{"compound": "Mn₂FeOF₅", "space_group": "P4̄2₁m", "method": "r2SCAN+U", "formation energy [eV per atom]": -2.65}
{"compound": "FeTaO₄", "space_group": "P2/c", "method": "r2SCAN+U", "formation energy [eV per atom]": -2.57}
{"compound": "Cd₆FeO₈", "space_group": "I4/mmm", "method": "r2SCAN+U", "formation energy [eV per atom]": -1.30}
{"compound": "Co3TeO6", "space_group": "R3", "method": "r2SCAN", "formation energy [eV per atom]": -1.14}